[r²SCAN] CuSe2Zn (P3m1, No. 156): avg. Bader vol. (Cu) = 14.6 Å^3, avg. Bader vol. (Zn) = 14.3 Å^3, avg. Bader vol. (Se) = 28.4 Å^3